crystal & space group & case & functional & remark & result \\
\hline
vacuum-separated Hf0.5Zr0.5O2 (100) slab containing 6 cation planes and constructed from the antipolar orthorhombic structure (space group Pbca) & - & 10.0 x 5.2 x 5.1 Å reference cell for hkl, interleaved Hf and Zr planes, top and bottom surfaces each with 2 H2O adsorbed per 27 Å² cell & LDA on r2SCAN+rVV10 geometries & not checked against measurements; sensitive to the arrangement of H & magnitude of the difference between its faces' vacuum levels 0.00 eV \\
Hf(NEtMe)4 adsorbed on β-Si3N4(0001) with 6.0 OH and 6.0 NH per nm² & - & molecular adsorption, coverage 0.67 nm⁻² & r2SCAN+rVV10 & the surface is metastable, as it has a lower form; at best metastable, as a reacted form is lower in r2SCAN+rVV10 & net Bader charge on the adsorbate 0.13 e; vacuum level shift on adsorption -1.03 eV \\
sapphire (Al2O3) & - & rhodium incorporated on the aluminum sublattice, net spin moment: 1 μB for charge -3, 0 μB for charge -4 & HISS & one charge is never the lowest (negative U); an unsure charge correction & mass-weighted displacement ΔQ between the charge states (-3/-4) 4.99 amu^½ Å; largest displacement of an atom between the charge states (-3/-4) 0.43 Å \\
amorphous Ta2O5 surface bearing 4.7 OH groups per nm² & - & reaction [C4H9S]* + MoCl5 → Cl* + [C4H9S]MoCl4 at a full inhibitor layer of butanethiol (bound by BuSH + OH* → C4H9S* + H2O; 3.1 per nm²), supercell area 1.27 nm², p_gas = 10 Pa & transition-state theory on HSE06-D3(BJ)//r2SCAN+rVV10 & not checked against measurements; a higher saddle may lie on the way; from a constrained structure, not a true saddle; in the adsorbed product the ligand only bridges to the surface; one patch of a glass that a learned potential made; other bonds change too; the products lie above the transition state; the separated products may be too high; the slab has a lower form; with estimated vibrations & log10 of the net rate per site in s⁻¹, ignoring competing reactions (250 °C) 4.1; log10 of the net rate per site in s⁻¹, ignoring competing reactions (400 °C) 4.1; log10 of the net rate per site in s⁻¹, ignoring competing reactions (550 °C) 4.0 \\
InGaZnO4 & P2/m & defect pair of an interstitial fluorine atom and an interstitial hydrogen atom, Ga and Zn ordered in rows, charge 0, C1 symmetry, local vibrational mode: the 4th highest of 6, mostly of atoms other than the defect's H and F & r2SCAN meta-GGA & - & share of the mode's kinetic energy (on an O 2.31 Å from the defect's F, the higher in share of 2 such) 0.77; share of the mode's kinetic energy (on the defect's F) 0.08; share of the mode's kinetic energy (on an O 2.31 Å from the defect's F, the lower in share of 2 such) 0.04 \\
NiAl(110) with 6.5 Cl per nm² on its terrace & - & etch step *AlCl + *Cl → AlCl2(g) (the Al is an adatom, and takes Cl from the terrace), 0.92 nm² slab cell & rev-vdW-DF2//r2SCAN+rVV10 & not checked against measurements & activation barrier 0.07 eV; reverse barrier (from the adsorbed products) 0.26 eV \\
an adlayer of atomic F on Ru(0001) & - & 1.02 nm² cell & optB88-vdW//rev-vdW-DF2 & a forced packing, past saturation & mean formation energy per adsorbate (23.6 per nm², against F2(g)) -1.56 eV \\
the aqueous conversion of [VO2(C4H6O6)(H2O)3]⁺ (distorted octahedral, singlet, ligand bound by 1 carboxyl O, protonated at alcohol O ×2 and carboxyl O ×2) to [VO(C4H5O6)(OH)(H2O)2]⁺ (octahedral, singlet, ligand bound by 1 alcohol O and 1 carboxyl O, protonated at alcohol O and carboxyl O ×2) & - & balanced by liquid water; ligand, in any protonation state: L-tartrate & ωB97M-V/SMD//B3LYP-D4 with no outer waters & not checked against measurements & standard Gibbs energy change at 25 °C -16.0 kJ/mol \\
NH/C54-TiSi2(001), clean surface & - & molecular adsorption, coverage 0.64 nm⁻² & RPBE & not checked against measurements; may include a relaxation of the slab itself; the thin slab distorts; the surface is metastable, as it has a lower form & adsorption energy (negative if bound) -4.98 eV \\
amorphous indium gallium zinc oxide with an atomic ratio of In:Ga:Zn = 2:1:3 & - & O atom (of those within 4 Å) whose 1s level changes most at interstitial H (charge -1) & HSE06 on r2SCAN geometries & such values missed their lab check; a learned potential made the glass; some sites aren't minima in HSE06; some sites include a lasting rearrangement of the glass; most sites probably have a lower form & size of the quadrupole coupling C_Q of ¹⁷O (mean over 8 sites) 3.72 MHz; size of the quadrupole coupling C_Q of ¹⁷O (lowest of 8 sites) 1.94 MHz; size of the quadrupole coupling C_Q of ¹⁷O (highest of 8 sites) 5.44 MHz; scatter (1σ) of the size of the quadrupole coupling C_Q of ¹⁷O (over 8 sites) 1.25 MHz \\
interstitial O in amorphous In-Ga-Zn oxide (In:Ga:Zn = 3:1:1) & - & at a site where it rests at charge 0 as a peroxide ion, with O bonded to In at 2.16 Å, In at 2.26 Å, In at 2.42 Å, and O bonded to In at 2.23 Å, In at 2.30 Å, In at 2.35 Å & HISS & a learned potential made the glass; not checked against measurements, and a related check on crystals missed; one site in one model & transition level below conduction band (0/-2) 0.83 eV; transition level above valence band (0/-2) 2.39 eV \\
bare (110)-oriented molybdenum surface & - & N atom (in C5H15N2Si; bonded to 2 C and Si) of reacted SiMe2(NMe2)2 (split into C5H15N2Si (on Mo) and CH3 (on Mo)), coverage 0.89 × 10¹⁴ cm⁻² & r2SCAN ΔSCF on r2SCAN+rVV10 geometries & not checked against measurements; other products may be lower; the hole is probably overscreened in this small cell & core-level N 1s binding-energy shift (relative to N bonded to 2 C and Si in gaseous SiMe2(NMe2)2, after adding the adsorbate-free surface's work function) -0.52 eV; final-state (screening) part of the N 1s shift (relative to N bonded to 2 C and Si in gaseous SiMe2(NMe2)2, after adding the adsorbate-free surface's work function) -1.92 eV \\
reaction SiH3SiH2* → SiH3* + SiH2* on Si-terminated IrSi(011) (axes b < a < c) & - & - & r2SCAN+rVV10//rev-vdW-DF2 & not checked against measurements; an adsorbate has partly split & reaction energy (each species adsorbed separately) -0.84 eV \\
reaction Al(CH2CHCH2)(N(CH3)2)* → Al(N(CH3)2)* + CH2CHCH2* on Al/Ir-terminated IrAl(110) & - & - & harmonic transition-state theory on rev-vdW-DF2 & this method missed its lab check on barriers & log10 of the forward rate constant in s⁻¹ (200 °C) 9.3; log10 of the forward rate constant in s⁻¹ (300 °C) 10.1; log10 of the forward rate constant in s⁻¹ (400 °C) 10.7; log10 of the backward rate constant in s⁻¹ (300 °C, per site at unit coverages) 5.4 \\
Si on the W site at the (112)[1-10] symmetric tilt grain boundary in C11b WSi2 & - & boundary-plane supercell of 0.82 nm² containing one antisite atom & RPBE & not checked against measurements; the antisite atom relaxes over 1 Å off that site & segregation energy from a substitutional site in bulk WSi2 (negative if bound) (most stable site) -2.50 eV \\
reaction in water in which HF and H3O⁺ jointly split the Ti–N bond of a Ti(OH)3-NHTi(OH)3 cluster mimicking an oxidized titanium nitride surface & - & 1 M pre-complexed etchant, +3 explicit H2O, new metal-ligand bond forms first & r2SCAN-D4/SMD//B3LYP-D4 & this method missed its lab check; the change with temperature is unreliable; the metal has fewer neighbors than in many solids, so may react far more easily than its film; the metal may hold too few waters; ωB97M-V's barriers on metals are below measured ones; forms with a further bridge, which can be much lower, were left out & log10 of the Eyring rate per bond in s⁻¹ (80 °C, 1 mol/L of preassociated etchant) 10.6 \\
gas-phase dissociative electron attachment e⁻ + CuH(acac) → Cu(acac) + H⁻ & - & acac: acetylacetonato & ωB97M-V//ωB97X-D3(BJ) & not checked against measurements & thermochemical threshold energy at 0 K 1.11 eV \\
hydrogenated amorphous silicon, with 10% H (modelled as H12Si108) & - & reaction Si-Si + H2O → Si-OH + H-Si of one molecule with one Si-Si bond, at one 2.43 Å bond picked for a low transition state and for a low product, with the attacked Si bonded to 4 Si, and the leaving Si to 4 Si at angles of 62°, 91° and 119° to the bond & r2SCAN+rVV10 & barely checked against measurements; a learned potential made the glass; some cells of the glass have a lower form; probably about 0.2 eV too low, to judge by coupled cluster on molecules; the highest of 2 saddles & transition-state energy (relative to the free gas and the empty glass) 0.68 eV \\
gaseous PtO & - & 10 Pa in 100 Pa of N2 & unimolecular rate theory on ωB97M-V//PBE0-D3(BJ) & this method missed its lab check on main-group rates; spin-orbit coupling is treated only roughly; a ground state's spin is unsure & log10 of an upper bound on the total one-step unimolecular decomposition rate in s⁻¹ (100 °C) -38.0; log10 of an upper bound on the total one-step unimolecular decomposition rate in s⁻¹ (200 °C) -28.6; log10 of an upper bound on the total one-step unimolecular decomposition rate in s⁻¹ (300 °C) -22.4; log10 of an upper bound on the total one-step unimolecular decomposition rate in s⁻¹ (400 °C) -18.1 \\
orthorhombic PtF6 & Pnma & - & rev-vdW-DF2 & open d shells are described poorly without a U; only collinear orders in a small cell were searched & net magnetic moment per formula unit 2 μB; largest atomic moment 0.82 μB \\
amorphous SiO2 surface bearing 4.1 OH groups per nm² & - & reaction O-H* + Ru(C6H6)(chd) → O-Ru(C6H6)(chd·H)* (Ru(C6H6)(chd) = (benzene)(1,3-cyclohexadiene)ruthenium) at a full inhibitor layer of (dimethylamino)trimethylsilane (bound by SiMe3(NMe2) + H* → SiC3H9* + C2H7N; 2.8 per nm²), supercell area 1.45 nm², p_gas = 10 Pa & transition-state theory on r2SCAN+rVV10 & not checked against measurements; a spectator ligand has slipped on or left its metal; one patch of a glass that a learned potential made; the slab has a lower form; with estimated vibrations & Arrhenius activation energy of the reaction from the adsorbed state (250 °C) 3.43 eV; log10 of the prefactor of the reaction from the adsorbed state in s⁻¹ (250 °C) 12.5; log10 of the rate constant of the reaction from the adsorbed state in s⁻¹ (250 °C) -20.5; log10 of the reverse rate constant in s⁻¹ (250 °C) 9.6; log10 of the forward rate per site in s⁻¹, ignoring the reverse reaction (250 °C) -29.2 \\
calcium and titanium co-doped GaN, rocksalt phase, at 8.33% and 8.33% of the cation sites, respectively & - & σ = 0, single SQS configuration, Ga40Ca4Ti4N48 & DFT-LDA & the same calculation in r2SCAN+rVV10 missed its lab check & energy relative to the wurtzite phase 583.2 meV per formula unit \\
Ni2Si & Pnma & - & RPBE & not checked against measurements & Fermi surface area summed over both spins 25.4 Å⁻²; mean Fermi velocity 4.24 ×10⁵ m/s; density of states at the Fermi level 0.559 states/(eV atom) \\
extra Co atom in fluorosilicate glass (SiOF) with 7% F & - & charge +2, Fermi level at the gap centre, ⟨lowest-energy site⟩ averaged over the simulation cells & PBEsol on r2SCAN geometries & not checked against measurements; the glass is a bond-switching model & solution energy (against bulk Co) 5.25 eV; solution energy (against a free Co atom) -0.57 eV \\